Computed values

Calculations on the etch step (*N)2SiF2 + Cl(g) → (*N)SiClF2 + *N• (Cl• breaking the Si-N back bond, from the Si side; once the site has reacted with 1 HF) on amorphous Si3N4 with 4.3 F and 4.3 NH per nm² (Si site with initial d(Si–F) = 1.58, 1.58 Å and d(Si–N) = 1.73, 1.74 Å, 1.16 nm² supercell) with r2SCAN+rVV10 (remark: one patch of a glass that a learned potential made; one site of one small amorphous model; the saddle covers only a later part of the step; the surface is metastable, as it has a lower form) yield a Si-Cl distance at the transition state (a bond that the reaction forms) of 2.05 Å, a Si-N distance at the transition state (a bond that the reaction breaks) of 2.57 Å and a lower bound on the transition state's imaginary frequency of 31 cm-1.

Calculations on the reaction Cl* + SiH3* → SiH3Cl (ligand's removal by a reducing agent's fragment; following SiH3Cl → SiH3* + Cl*; the grafted Si is bonded to three Cu of the surface) on Cu(111) surface, no adsorbates or surface termination groups (0.88 nm² supercell) with r2SCAN+rVV10 yield a Si-Cl distance at the transition state (a bond that the reaction forms) of 2.69 Å, a Si-Cu distance at the transition state (a bond that the reaction breaks, shortest of 3) of 2.29 Å, a Si-Cu distance at the transition state (a bond that the reaction breaks, longest of 3) of 2.46 Å, a Cl-Cu distance at the transition state (a bond that the reaction breaks, shortest of 3) of 2.28 Å, a Cl-Cu distance at the transition state (a bond that the reaction breaks, longest of 3) of 3.48 Å and a H-Cu distance at the transition state (a bond that the reaction breaks) of 1.66 Å.

With r2SCAN+rVV10, we obtain for the reaction Si-H* + TaCl5 → Si-Cl* + TaHCl4 (ligand's swap with surface hydrogen) on Si(100)-(2×1):H (one H per dimer atom) (cell area 1.18 nm²) a Si-Cl distance at the transition state (a bond that the reaction forms) of 2.41 Å, a Ta-H distance at the transition state (a bond that the reaction forms) of 1.88 Å, a Si-H distance at the transition state (a bond that the reaction breaks) of 1.79 Å and a Ta-Cl distance at the transition state (a bond that the reaction breaks) of 2.54 Å.